Simulation summary

| Formula | System | Theory | Remark | B–Ge nearest-neighbour bond length for charge -3 [Å] | off-center displacement of B (charge state -3) [Å] |
|---|---|---|---|---|---|
| α-germanium(II) selenide | boron substitutional on selenium ($\mathrm{B_{Se}}$) | HSE06 | this charge state isn't settled | 2.06 | 0.30 |